Compound	System	Method	Remark	Result
nitrogen vacancy with an added fluorine atom near the interface of Al2O3 deposited on GaN(0001)	6.2 Å inside GaN from interface 2, Al2O3/GaN on the (000-1) N face	HSE06	one site in one model; not checked against measurements	passivation reaction energy (negative if exothermic) exchanging atoms with F2 molecules (Fermi level at mid-gap of GaN) -4.18 eV; passivation reaction energy (negative if exothermic) from HF, releasing 1/2 H2 (Fermi level at mid-gap of GaN) -1.28 eV
amorphous indium gallium zinc oxide with an atomic ratio of In:Ga:Zn = 10:1:1	In atom (bonded to 6 O at 2.06 to 2.29 Å) (the lower in coupling of 2 such), defect-free, melt-quenched sample 5	LAK on r2SCAN geometries	such values missed their lab check, which had only other elements; a learned potential made the glass	quadrupole coupling C_Q of ¹¹⁵In -192 MHz
amorphous SiO2 with a surface OH density of 4.1 nm⁻²	band of the N-C stretch of CH2 bonded to C and N (mixed with the N-C stretch of CH3 bonded to N; the highest in wavenumber of 3 such; one mode per cell) at the reacting site before the step O-H* + O-Hf(NEtMe)3* → (O)2Hf(NEtMe)2* + HNEtMe (earlier: Hf(NEtMe)4 binds at O-H and loses NEtMe as HNEtMe), supercell cross-section 1.5 nm²	r2SCAN+rVV10	such values missed their lab check in r2SCAN+rVV10; one small patch, and a learned potential made the glass	harmonic wavenumber 1169 cm-1
O segregant at the Σ11 (113)[1-10] STGB in fcc Au	areal solute density 1/0.71 nm⁻²	PBEsol	only its sign in r2SCAN was checked against measurements	Rice-Wang change in the work of separation per solute atom (negative if embrittling) (solute at its most stable site on either fracture surface) -1.20 eV
clean Si0.5Ge0.5(100)-p(2×2) with buckled dimers	In atom (in CH3In; bonded to C, and to Si and Ge of the surface) of reacted InMe3 (split into CH3In (on Ge and Si), CH3 (on Ge) and CH3 (on Si)), at a coverage of 0.82/nm²	PBEsol ΔSCF on r2SCAN+rVV10 geometries	not checked against measurements; one random arrangement of the alloy; other products may be lower	core-level In 3d5/2 binding-energy shift (relative to In bonded to 3 C in gaseous InMe3) -1.30 eV
MgSiO3 (amorphous)	one triplet O2 molecule, energetically preferred site in one glass model, centered 2.33 Å from the nearest atom of the unperturbed network, closest approach O–O at 2.63 Å	r2SCAN+rVV10	not checked against measurements; a learned potential made the glass; the search can miss sites where the gas takes an electron or reacts	solution energy (from the free gas, negative if bound) 0.10 eV; zero-point correction to the solution energy 0.05 eV
anatase TiO2	N substituting for O, net magnetization 1 μB (q = 0), 0 μB (q = -1)	HSE06 + one-dimensional multiphonon theory	one charge is never the lowest (negative U); the host also self-traps holes; other routes probably dominate; such values missed their lab check badly, and real capture can be far faster	direct multiphonon capture cross-section at 300 K (hole capture at charge -1) 3.4e-15 cm²; direct multiphonon capture cross-section at 150 K (hole capture at charge -1) 5.5e-15 cm²; direct multiphonon capture cross-section at 450 K (hole capture at charge -1) 3e-15 cm²; direct multiphonon capture coefficient at 300 K (hole capture at charge -1) 3.3e-08 cm³/s; activation energy of the capture cross-section near 300 K (hole capture at charge -1) -0.01 eV
Si-N cleavage reaction in silicon nitride wet etching by aqueous OH⁻ (model cluster SiF3-N(SiH3)2)	2 extra explicit H2O, [etchant] = 1 M, associative pathway	r2SCAN-D4/SMD//B3LYP-D4	this method missed its lab check	Gibbs energy of the reactant complex relative to the separated reactants (25 °C) 32.8 kJ/mol; Gibbs energy of the intermediate relative to the separated reactants (adduct, 25 °C) -87.0 kJ/mol; Gibbs energy of the second transition state relative to the separated reactants (Si-N breaks and 2 H transfers, 25 °C) -18.9 kJ/mol; Gibbs energy of the product complex relative to the separated reactants (25 °C) -107.3 kJ/mol
InGaZnO4 in a low-density amorphous state at 5.53 g/cm³	O atom (bonded to 2 In and 2 Zn; 2.74 Å from the defect) at an O vacancy holding one H (charge -1; as H on metal; the missing O was bonded to 3 In and 1 Zn; nearest metals Zn at 2.1 Å, In at 2.3 Å, In at 2.5 Å, In at 2.5 Å and In at 2.8 Å)	HSE06 on r2SCAN geometries	such values missed their lab check; a learned potential made the glass; it may ionize in a larger cell; metals trap two of the electrons, and in HSE06 such forms are almost never as stable as charge +1; the sign means little, as η is near 1	quadrupole coupling C_Q of ¹⁷O 1.23 MHz
N2O on an initially clean (10-10) surface of GaN	intact molecule, surface coverage 1.01 nm^-2	HSE06-D3//r2SCAN+rVV10	not checked against measurements	adsorption energy (negative if bound) -1.21 eV
bare a-Al2O3	one impact of a neutral 50 eV Ar atom, incident along the normal, aimed at a point 0.1 Å from the highest Al atom, on a line that passes 0.10 Å from Al 0.5 Å below the top and 1.69 Å from O at the top, slab at 0 K, at the moment of the greatest force on the projectile	r2SCAN	not checked against measurements; one trajectory, not a mean; a learned potential made the glass	potential energy (relative to the slab at rest and the projectile far away) 24.39 eV
Ge at the coincidence interface of Cu(111) with Ta-terminated trigonal Ta2N(0001)	substituting on the most compressed Cu site, one solute atom per 0.72 nm², matched at 13:9 surface cells, rotated by 13.9°, Ta2N strained by -1.2% and -1.2%	r2SCAN	not checked against measurements; an idealized interface, with no sites tried inside the Ta2N	segregation energy from a substitutional site in bulk Cu (negative if bound) -0.22 eV